Within HSE06@PBE, Al$_{2}$CS (#160) is found to have a computed bandgap of 1.78 eV. Within GGA-PBEsol, CsRbF2 (P4/mmm) is found to have a computed bandgap of 5.95 eV. PbKCO$_{3}$F (#187) was studied in B3LYP, where its computed bandgap equals 4.79 eV. Within LDA, Cs2AgAsCl6 (P4/mmm) (at 6 GPa) is found to have a computed bandgap of 0.00 eV.